Formula & Symmetry & Theory & Calculated absorption onset energy minus bandgap [eV] & Threshold energy for direct absorption of 10 per micrometer [eV] & Direct contribution to the absorption coefficient at 589 nm [per μm] & Photovoltaic efficiency limit of a 0.5 μm film from direct optical transitions [%] \\
\hline
monoclinic KAu(N3)4 & C2/c & r²SCAN shifted to the HSE06 gap & 0.07 & 3.16 & 0.00 & 8.3 \\